DFT results

Ca-Hf co-doped wurtzite AlN with 8.33% Ca and 8.33% Hf on the cation sites, (0001) film, -3% epitaxial strain, one Al₄₀Ca₄Hf₄N₄₈ SQS supercell, single-domain state; LDA (remark: not checked against measurements); 33 component of the piezoelectric stress tensor e: 1.18 C/m2; 31 component of the piezoelectric stress tensor e: -0.79 C/m2; 15 component of the piezoelectric stress tensor e: -0.63 C/m2; effective piezoelectric stress coefficient e31,f of a clamped film: -1.22 C/m2
threefold-coordinated Si atom (two Si neighbors, one O neighbor, one dangling bond) near the substrate interface in Si(001)/SiO₂/HfO₂ model 2, 0.6 Å into the Si from interface 1, the upper (001) face of Si against SiO2, Fermi level at the VBM of Si, against H2 molecules; HISS (remark: one site in one model; not checked against measurements); formation energy starting from the H-saturated site, charge state q = +1: 1.09 eV; formation energy starting from the H-saturated site, charge state q = 0: 1.45 eV; formation energy starting from the H-saturated site, charge state q = -1: 2.90 eV
non-crystalline HfO₂, reaction Hf-O + CH3OH → Hf-OCH3 + H-O of one molecule with one Hf-O bond, at a typical 2.2 Å bond making Hf–O–Hf angles of 103° and 144°, target Hf bonded to 8 O, leaving O to 3 Hf; PBE0-D3(BJ) on r2SCAN+rVV10 geometries (remark: a learned potential made the glass); theoretical electronic gap of the cell at k = 0 before the gas molecule enters: 6.33 eV; theoretical reactant-state energy gap of the cell at the Gamma point (molecule alongside): 6.25 eV
CH₃C(CH)CC(CH)CH₃ on the (101̄1) surface of ruthenium; rev-vdW-DF2; net Bader charge of the adsorbate: -0.99 e; work-function difference between the surface with and without the adsorbate, one adsorbate per 0.93 nm²: -0.97 eV; highest harmonic wavenumber of the adsorbate: 3041 cm⁻¹
gas-phase ion-pair formation e⁻ + TaCl4(SMe) → TaCl4⁺ + SMe⁻ + e⁻; ωB97M-V//ωB97X-D3(BJ) (remark: not checked against measurements); thermochemical reaction threshold ΔE(0 K): 8.06 eV
OH-terminated a-SiO₂, 4.1 OH/nm², etch step (*O)2SiF(OH) + HCl(g) → (*O)2SiClF + H2O(g) (HCl replacing OH), initial first coordination shell of one Si: F at 1.59 Å and O at 1.59, 1.61, 1.63 Å, in-plane cell area 1.45 nm²; RPBE//r2SCAN+rVV10 (remark: not checked against measurements; one patch of a glass that a learned potential made; one site of one small amorphous model; the reference surface relaxed to a lower form; the surface is metastable, as it has a lower form); energy of adsorption before the reaction step (negative if bound): 0.04 eV; overall reaction energy, separated reactants to separated products: 0.35 eV; reaction energy to the adsorbed products, referenced to the separated reactants, excluding desorption: 0.13 eV; product desorption energy: 0.21 eV
bond scission of adsorbed HN(CH₃)₂ that gives N(CH₃)₂* and H* on iridium (111); optB88-vdW//rev-vdW-DF2 (remark: the same calculation in rev-vdW-DF2 missed its lab check); activation energy from the adsorbed reactant: 1.13 eV; transition-state energy referenced to the vapor-phase reactant: -0.45 eV
the gas-phase dissociative electron attachment e⁻ + WO2(OEt)2 → WO2(OEt)⁻ + OEt; ωB97M-V//ωB97X-D3(BJ) (remark: not checked against measurements; a structure keeps a stray imaginary mode); thermochemical reaction threshold ΔE(0 K): 2.44 eV
clean CoSi₂(111) surface with Si–Co–Si trilayer termination, O atom (bonded to H and C, and to Si of the surface) of intact adsorbed CF3COOH, surface coverage 0.91 nm⁻²; r2SCAN ΔSCF on r2SCAN+rVV10 geometries (remark: not checked against measurements; at best metastable, as a reacted form is lower); binding-energy shift ΔE_b of the O 1s photoemission peak after adding the work function of the surface without adsorbates, taking O attached to H and C in gas-phase CF₃COOH as zero: -2.41 eV; initial-state part of the O 1s shift (relative to O bonded to H and C in gaseous CF3COOH, after adding the adsorbate-free surface's work function): 1.09 eV; final-state (screening) part of the O 1s shift (relative to O bonded to H and C in gaseous CF3COOH, after adding the adsorbate-free surface's work function): -3.50 eV
t-Hf₀.₅Zr₀.₅O₂:Mg (P42/nmc) with 3.12% Mg on the cation sublattice and 1.56% charge-compensating V_O on the O sublattice, stress-free, Zr₁₆Hf₁₅MgO₆₃ SQS supercell, one configuration; r²SCAN (remark: not checked against measurements; the cell is held, and may deform if free); mean optical dielectric constant: 4.84
bare C54-TiSi2(001), surface Ti atom (bonded to 8 Si, and to F of the adsorbate; level with the adsorbate-free surface's top heavy atom; one of 3 alike) beside intact adsorbed hexafluorobutadiene, coverage 0.64 per nm²; RPBE ΔSCF on r2SCAN+rVV10 geometries (remark: its lab check passed, but had no case like this; the thin slab distorts; the surface is metastable, as it has a lower form; at best metastable, as a reacted form is lower); titanium 2p3/2 core-electron binding energy shift (ΔCEBE) from the same level in the substrate: 0.51 eV
V_O near the a-HfO₂/1L-MoS₂ interface, 1.1 Å into the amorphous HfO2 from interface 1, total charge +2, reaction: H in the O vacancy + H on a nearby anion → the vacancy + H2; HSE06+D3(BJ) (remark: one path at one site in one model; may include a change elsewhere in the stack; the reactants have a lower arrangement; not checked against measurements); forward reaction barrier: 1.19 eV; E_FS − E_IS: -0.04 eV
the reaction CH2OH* → CH2* + OH* on Ni(111); harmonic transition-state theory on r2SCAN+rVV10//rev-vdW-DF2 (remark: the same calculation in rev-vdW-DF2 missed its lab check on barriers); decadic logarithm of the forward rate coefficient in s⁻¹ at 200 °C: 6.5; decadic logarithm of the forward rate coefficient in s⁻¹ at 300 °C: 7.6; decadic logarithm of the forward rate coefficient in s⁻¹ at 400 °C: 8.5; log10(k_rev/s⁻¹) at 300 °C, per site at unit coverages: -1.5
reaction TiCpNCl2* → TiNCl2* + (Cp)* on N/Ti-terminated TiN(100); rev-vdW-DF2; r(Ti···C) of the scissile bond in the transition structure: 2.52 Å; modulus of the imaginary harmonic frequency of the transition structure on a rigid slab: 61 cm⁻¹; net adsorbate charge at the transition state from Bader analysis: -1.20 e; zero-point energy correction to the forward activation energy: -0.08 eV
Ti-O hydrolysis step in acidic wet etching of TiO₂ (modeled by the TiF₃-OTi(OH)₃ cluster) with aqueous H₃O⁺, extra explicit H2O: 3, etchant: 1 mol/L, reaction type: hydrolysis; ωB97M-V/SMD//B3LYP-D4 (remark: this method missed its lab check; probably too high, as the hydronium must stay beside the bond; the metal has fewer neighbors than in many solids, so may react far more easily than its film; the metal may hold too few waters; ωB97M-V's barriers on metals are below measured ones; forms with a further bridge, which can be much lower, were left out); gas-phase electronic component of the free-energy barrier at 25 °C: 107.5 kJ/mol; ΔΔG‡_solv (continuum model, 25 °C): -29.6 kJ/mol; ΔZPE term of the free-energy barrier ΔG‡ at 25 °C: -16.2 kJ/mol; thermal enthalpy contribution to the Gibbs free energy of activation at 25 °C: 2.2 kJ/mol; entropy term (-TΔS) of the free energy barrier at 25 °C: -6.4 kJ/mol
cubic In₂O₃, O-site N, charge +2, C1 symmetry, local vibrational mode: the only one, mainly a stretch of O-N; r²SCAN (remark: its lab check passed, but had no case like this); isotopic shift in harmonic frequency on replacing the defect's ¹⁴N with ¹⁵N: -17.2 cm⁻¹; Δω_harm (¹⁶O → ¹⁸O at an O site 1.41 Å from the defect N): -24.7 cm⁻¹
4H-SiC, Si-site Ni, 4H, charge state -1, S = 3/2, hexagonal Si site, approximately C_3v symmetry; HSE06; total carbon spin population: 1.06 electrons; total nickel spin population: 1.74 electrons; total silicon spin population: 0.20 electrons
zinc-blende InP in F-43m, Li on In's site, charge -2, no free-carrier scattering; r2SCAN + T-matrix and Boltzmann transport (remark: this method missed its lab check on dopants that give free carriers; the defect's scattering is probably a little low; the change in the bonds probably reaches beyond the atoms calculated); lattice contribution to the thermal conductivity at room temperature with 1 × 10¹⁷ defects per cm³: 64.0 W m-1 K-1; lattice thermal conductivity (LTC) with 1 × 10^18 defects/cm^3 at room temperature: 61.9 W m-1 K-1; κ_L at room temperature with 1 × 10¹⁹ defects/cm³: 48.7 W m-1 K-1; lattice thermal conductivity κ_L (300 K, 1e20 defects/cm³): 23.0 W m-1 K-1; 300 K lattice thermal conductivity at a defect density of 1E21 cm-3: 8.92 W m-1 K-1
hcp Ru(0001) / D023 Al3Zr(114) junction, stacking from bottom to top, 28:3 coincidence cell, strain ≤ 1.1%, close-packed rows rotated by 13° from one crystal to the next; r2SCAN + Landauer transport (remark: this method missed its lab check on sharp joins of pure metals; an idealized interface); specific resistance: 1.94 fΩ m²; average probability that an electron coming from the lower Ru is reflected: 83.3 %; mean backscattering probability for electrons from the upper Al₃Zr: 26.2 %; G/A (Landauer): 0.2822 ×10¹⁵ S/m²
reaction Mo((CH3)3CN)2* + O* → Mo(CH3C(CH2)(CH3)N)((CH3)3CN)* + OH* on Mo(321); harmonic transition-state theory on r2SCAN+rVV10//rev-vdW-DF2 (remark: the same calculation in rev-vdW-DF2 missed its lab check on barriers); common logarithm of the rate constant of the forward reaction in s⁻¹ per site, at 200 °C and unit coverages: 1.5; common logarithm of the rate constant of the forward reaction in s⁻¹ per site, at 300 °C and unit coverages: 3.4; common logarithm of the rate constant of the forward reaction in s⁻¹ per site, at 400 °C and unit coverages: 4.8; log10(k_rev/s⁻¹) at 300 °C, per site at unit coverages: 0.7
gas-phase dissociative electron attachment e⁻ + PdMe → Pd + CH3⁻; B2GP-PLYP-D3(BJ)//ωB97X-D3(BJ) (remark: not checked against measurements); thermochemical reaction threshold ΔE(0 K): 1.84 eV
AlN in P6₃mc, N PKA, hexagonal wurtzite lattice, struck atom bound to 4 aluminum atoms, cell of 192 atoms at 0 K, a single 61.6 eV recoil in the [0.19 0.81 -1 0.17] direction, 14° from heading straight for a bonded atom, initial line of flight missing the aluminum atom 1.8 Å ahead by 0.4 Å; r2SCAN molecular dynamics; distance of the primary knock-on atom (PKA) from its initial position at 292.14 fs: 3.98 Å
amorphous In-Ga mixed oxide with a molar In-to-Ga ratio of 1:1, In atom (bonded to 7 O; 3.89 Å from the defect) at interstitial H (charge -1; as H on metal; nearest metals Ga at 1.7 Å, In at 2.0 Å, In at 2.7 Å, Ga at 3.0 Å and In at 3.6 Å); r²SCAN (remark: such values missed their lab check, which had only other elements; a learned potential made the glass; usually not the lowest form at this charge); indium-115 quadrupolar coupling C_Q: -350 MHz; asymmetry η_Q of the quadrupole coupling tensor: 0.36
the aqueous reaction HF + Si(OH)3(OAl(OH)2(H2O)) → Si(OH)4 + AlF(OH)2(H2O), undissociated molecules at 1 mol/L in pure water, no explicit solvent; PBE0-D3(BJ)/SMD//B3LYP-D4 (remark: checked against only a few measurements; the continuum hydrates HF too weakly); Gibbs free energy change for the reaction at 25 °C: -37.3 kJ/mol